Computed values

| crystal | case | theory | remark | electron affinity (from the bulk band edge, mean of both faces) [eV] |
|---|---|---|---|---|
| unsupported 6-cation-layer slab model of the brookite TiO$_2$ (010) surface | indexed on a 9.2 × 5.4 × 5.1 Å cell, with 2 H2O taken up on each face per 47 Å² cell | one-shot HSE06 on r2SCAN+rVV10 orbitals and geometries | not checked against measurements; sensitive to the arrangement of H; one-shot gaps come out too wide in this compound; the k-mesh can miss a band edge | 3.57 |